Computed values

MgCd2SSe2 (space group P3m1) / r2SCAN meta-GGA (remark: doubtful: it includes the strain energy of another functional's geometry) / formation enthalpy -0.94 eV per atom
Au$_2$BrI (space group P4$_2$cm), sheet, 1 monolayer / r2SCAN+D3(BJ) / formation enthalpy -0.16 eV per atom
CsKScInO$_4$ (space group P-1) / SevenNet-l3i5 (machine-learned potential) / formation enthalpy -2.05 eV per atom
Mg$_3$TaPd$_4$ (space group P4/mmm) / HSE06 hybrid DFT (remark: doubtful: it includes the strain energy of another functional's geometry) / formation enthalpy -0.71 eV per atom
TaMoSi2C4 (space group P3m1) / PET-OMat-S (machine-learned potential) / formation enthalpy 0.10 eV per atom
V2AuS4 (space group Imm2) / WC (remark: doubtful: it includes the strain energy of another functional's geometry) / formation enthalpy -0.84 eV per atom
InCrO3 (space group R-3) / DFT (PBEsol) / formation enthalpy -1.76 eV per atom
YPd2Sn (space group P63/mmc) / r2SCAN+SOC / formation enthalpy -0.92 eV per atom
PbSbO$_2$I (space group Cmcm) / DFT-LDA (remark: doubtful: it includes the strain energy of another functional's geometry) / formation enthalpy -1.46 eV per atom
Fe$_3$CoNi$_{12}$ (space group P4/mmm) / DFT (PBEsol) / formation enthalpy -0.05 eV per atom
ZrTi$_3$C$_2$Se$_2$ (space group P3m1) / DFT (PBEsol) / formation enthalpy -1.20 eV per atom
Si$_3$CN$_4$ (space group Pm) / PET-MAD-S 1.6 (machine-learned potential) / formation enthalpy -0.49 eV per atom